At the r2SCAN meta-GGA level, an O atom (bonded to 2 In and 1 Zn; 3.81 Å from the defect) at interstitial H (charge +1; as a hydroxyl; nearest metals In at 2.4 Å, In at 2.6 Å, Zn at 2.8 Å, Zn at 2.8 Å and Ga at 2.8 Å) in a-InGaZnO$_4$ model prepared by cooling at 270 K/ps (remark: such values missed their lab check; a learned potential made the glass) shows a nuclear quadrupole coupling constant C_Q of ¹⁷O of 5.62 MHz and a η$_Q$ of 0.64.